Calculated properties

When rock-salt magnesium sulphide is calculated with DFT (LDA), the energy per atom referenced to the P42/mnm structure is -110.3 meV atom⁻¹.